Calculated properties

Formula & Case & Theory & Remark & Distance from O to its nearest bonded Zn neighbour [Å] & Largest bonded O–Zn distance [Å] & O–Zn(ads) bond length [Å] \\
\hline
hydroxylated w-ZnO(0001) with a bridging OH coverage of 5.6 nm⁻² & surface O atom (bonded to 3 Zn, and to Zn of the adsorbate; level with the adsorbate-free surface's top heavy atom) beside the adsorbed product of the step O-ZnEt* + N2O → O-Zn(OEt)* + N2 (earlier: ZnEt2 binds at O-H and loses Et as C2H6), surface concentration Γ = 0.92 nm⁻² & r2SCAN+rVV10 & the slab has an unscreened polarization field; the product may have lower forms & 2.03 & 2.22 & 1.85 \\